Computed values

N-decorated bcc Mo Σ11(113)[1-10] symmetric tilt GB, interstitial occupancy, solute areal density of 1.01×10¹⁴ cm⁻²
functional: r2SCAN
d_min(N-Mo): 2.12 angstrom
Bader charge of the N solute: -1.52 e
change in grain boundary normal expansion with respect to the clean boundary: 0.02 angstrom